DFT results

Calculations on Au(100) [Fm-3m] on top of BaO(100) [Fm-3m] with r2SCAN+rVV10 (remark: this method failed a lab check: work of separation) yield a work of separation of 0.754 J m⁻². Calculations on CuI(110) [F-43m] on top of Al2O3(0001) [R-3c] with r2SCAN+rVV10 yield a work of separation of 0.442 J m⁻², a shortest interatomic distance across the interface of 1.91 angstrom and an interfacial dipole of 0.253 eV. With r2SCAN+rVV10, we obtain for P-3m1 Ta2C(10-10) on Pnma TlAgTe(100) (remark: this method failed a lab check: work of separation) a work of separation of 2.51 J m⁻². With r2SCAN+rVV10, we obtain for Al(100) [Fm-3m] on top of Sm2O2Te(101) [I4/mmm], lattice match 3 (remark: this method failed a lab check: work of separation) a work of separation of 0.929 J m⁻². With r2SCAN+rVV10, we obtain for PrMg(100) [Pm-3m] on top of As2Te3(100) [C2/m] (remark: this method failed a lab check: work of separation) a work of separation of 3.06 J m⁻². With r2SCAN+rVV10, we obtain for TiAl3(001) [I4/mmm] on top of BaSnO3(100) [Pm-3m] (remark: this method failed a lab check: work of separation) a work of separation of 2.70 J m⁻². Calculations on Fm-3m LiCl(100) on C2/m As2Te3(201) with r2SCAN+rVV10 yield a work of separation of 0.188 J m⁻², a shortest interatomic distance across the interface of 3.17 angstrom and an interfacial dipole of -0.0616 eV. With r2SCAN+rVV10, we obtain for PtGe2(010) [Pnnm] on top of MgO(100) [Fm-3m] (remark: this method failed a lab check: work of separation) a work of separation of 0.725 J m⁻². With r2SCAN+rVV10, we obtain for WC(10-10) [P-6m2] on top of GeO2(100) [P42/mnm] (remark: this method failed a lab check: work of separation) a work of separation of 1.33 J m⁻². Calculations on P4/nmm BiOF(001) on 4H SiC(11-20) with r2SCAN+rVV10 yield a work of separation of 1.68 J m⁻², a shortest interatomic distance across the interface of 1.76 angstrom and an interfacial dipole of -1.93 eV. Calculations on KZnF3(110) [Pm-3m] on top of BaTiO3(010) [Amm2], lattice match 2 with r2SCAN+rVV10 yield a work of separation of 2.20 J m⁻², a shortest interatomic distance across the interface of 1.95 angstrom and an interfacial dipole of 0.571 eV. Calculations on PbTe(100) [Fm-3m] on top of BaHBr(001) [P4/nmm] with r2SCAN+rVV10 yield a work of separation of 0.479 J m⁻², a shortest interatomic distance across the interface of 3.13 angstrom and an interfacial dipole of 0.0813 eV. Calculations on P63/m Nb3Te4(11-20) on Pnma BaSi2O5(100) with r2SCAN+rVV10 (remark: this method failed a lab check: work of separation) yield a work of separation of 0.186 J m⁻². Calculations on R-3m B6P(01-12) on Cmcm Ta3N5(001) with r2SCAN+rVV10 yield a work of separation of 3.38 J m⁻², a shortest interatomic distance across the interface of 1.51 angstrom and an interfacial dipole of 1.85 eV. Calculations on Fm-3m Ag(110) on F-43m ZnSe(110) with r2SCAN+rVV10 (remark: this method failed a lab check: work of separation) yield a work of separation of 0.826 J m⁻². With r2SCAN+rVV10, we obtain for CsCl(110) [Pm-3m] on top of BaZnO2(01-12) [P3121] a work of separation of 0.637 J m⁻², a shortest interatomic distance across the interface of 2.77 angstrom and an interfacial dipole of -0.661 eV.